Computed values

crystal	symmetry	case	theory	remark	result
slab model of the tetragonal ZrO$_{2}$ (112) surface (P42/nmc, free-standing, 10 cation layers)	-	bare slab, Miller indices for a 3.6 × 3.6 × 5.2 Å cell	PBEsol on r2SCAN+rVV10 geometries	not checked against measurements; it may have no barrier to the lower form; only metastable	surface energy (mean of both faces) 1.56 J/m2; energy relative to the bulk monoclinic (P21/c) phase 439.6 meV per cation; magnitude of the difference between its faces' vacuum levels 0.00 eV
In-Ga-Zn oxide (amorphous, 3:1:1 metal atomic ratio)	-	In atom (neighbours O at 2.06, 2.07, 2.12, 2.12 and 2.40 Å; nearest metal Ga at 3.17 Å; 3.98 Å from the defect) at an O vacancy with one H 2.4 Å away (charge 0; as H on metal; the missing O was bonded to 3 In and 1 Ga; the metals nearest to the vacant site are Ga at 1.6 Å, In at 2.3 Å, In at 2.5 Å, In at 3.6 Å and Ga at 3.8 Å)	r²SCAN	a learned potential made the glass; it may ionize in a larger cell; this form is never the stable one in HSE06	net s spin on the atom (in its PAW sphere) 0.005 electrons; net p spin on the atom (in its PAW sphere) 0.003 electrons; net d spin on the atom (in its PAW sphere) 0.000 electrons
amorphous In-Zn oxide (In:Zn = 1:2)	-	Zn atom (bonded to 4 O; to 5 O without the defect; 2.03 Å from the defect) at an O vacancy (charge +2; the missing O was bonded to 1 In and 3 Zn; nearest metals Zn at 2.0 Å, Zn at 2.1 Å, Zn at 2.5 Å, In at 2.8 Å and In at 2.9 Å)	LAK on r2SCAN geometries	such values missed their lab check; a learned potential made the glass; includes a lasting rearrangement of the glass	quadrupole coupling C_Q of ⁶⁷Zn -17.9 MHz
BaSnO3	Pm-3m	cleavage on the (110) plane, cubic perovskite structure, a cut that shares one atomic plane's atoms between the two sides, with O outermost on both sides	r²SCAN	not checked against measurements; this cut was chosen for its relaxed work, and a flat one may break fewer bonds	rigid work of separation (both faces together, unrelaxed) 4.02 J/m²; peak traction (in rigid separation) 26.1 GPa; opening at the peak traction 0.53 Å; rigid work of separation per broken bond 0.76 eV